1. Ag3Ba2Bi4Mg (P-4m2, #115): r2SCAN+rVV10 mean imaginary part of the interband dielectric function from 800 to 2500 nm 9.5
2. Ti3TaC2 (R-3m): r2SCAN ħω_p (intraband, unscreened) 3.78 eV, lowest of the three principal unscreened plasma energies 3.70 eV, lowest-energy plasmon 18.83 eV, opaque-surface solar absorptance α_sol 47 %, VLT (10 nm film) 29 %, hyperbolic bandwidth 0.00 eV
3. FIRa (P4/nmm, #129): r2SCAN+rVV10 G 17.1 GPa, modulus of elasticity in tension 44.1 GPa, Poisson coefficient 0.29, density 6.75 g/cm3, bulk modulus (K) 34.4 GPa, universal anisotropy index A^U 0.62
4. ScZn2Sn2 (Cmcm): r2SCAN interband ε2 at 3 eV 19, interband ε2 at 5 eV 6.8